Computed values

Within r²SCAN+rVV10, Ra₂SbI (#166) is found to have an E_f of -1.56 eV atom⁻¹.
CsAuSb (cesium gold antimonide) (#194) was studied in r²SCAN, where its E_f equals -0.45 eV atom⁻¹.